At the HSE06 on r2SCAN+rVV10 geometries level, a bilayer of MoSiGeN4 (N-Ge-N-Mo-N-Si-N from the bottom) on MoSiGeN4 (N-Si-N-Mo-N-Ge-N from the bottom) in AbBcBbA BaAcAaB stacking (sites lettered from the bottom, anions in capitals) (remark: not checked against measurements) shows a calculated band gap of 1.8 eV.
At the DFT (LDA) level, gadolinium and fluorine co-doped monoclinic HfO2 (P21/c) with cation-site and anion-site dopant fractions of 12.5% and 6.25% respectively (stress-free, one quasi-random Hf28Gd4O60F4 cell) (remark: not checked against measurements; 4f levels left out) shows a calculated band gap (counting any defect levels) of 4.1 eV.
According to DFT-HSE06, polar orthorhombic HfO2 (space group Pca2_1) with 3.12% of the cations replaced by Mg and 3.12% by W (stress-free, one quasi-random Hf30MgWO64 cell) (remark: not checked against measurements) has a calculated band gap (counting any defect levels) of 4.0 eV.
According to HSE06 on r2SCAN+rVV10 geometries, a bilayer of GaSe-type Ga2SSe (Se-Ga-Ga-S from the bottom) on ZrS2 in AbC BccB stacking (sites lettered from the bottom, anions in capitals, strained to a common lattice) (remark: not checked against measurements) has a calculated band gap of 1.3 eV.
At the HSE06 on r2SCAN+rVV10 geometries level, polar orthorhombic (Pca21) Hf0.5Zr0.5O2 with Ti on 12.5% of the cation sites ((001) film at +2% biaxial strain, one quasi-random Hf14Zr14Ti4O64 cell, lowest unconstrained path found for polarization reversal in 32 formula units) shows a calculated band gap (at the transition state) of 4.7 eV.
At the DFT-HSE06 level, tetragonal (P42/nmc) HfO2 co-doped with 3.12 at.% Mg and 3.12 at.% Mo (cation basis) (stress-free, one quasi-random Hf30MgMoO64 cell) (remark: not checked against measurements; the tetragonal cell is distorted, and is tetragonal only on average) shows a calculated band gap (counting any defect levels) of 3.8 eV.
At the HSE06 on r2SCAN+rVV10 geometries level, wurtzite AlN with Mg and Hf substituting for 25% and 25% of all cations, respectively, and occupying entire [0001] cation columns (stress-free, Al24Mg12Hf12N48 cell) (remark: this method missed its lab check) shows a calculated band gap (counting any defect levels) of 3.9 eV.
At the HSE06 on r2SCAN+rVV10 geometries level, Hf0.5Zr0.5O2 in the polar orthorhombic Pca2_1 phase (clamped to the polar phase's (101) plane at 0% biaxial strain, in its own lowest orientation, one quasi-random Hf16Zr16O64 cell) (remark: not checked against measurements) shows a calculated band gap of 5.7 eV.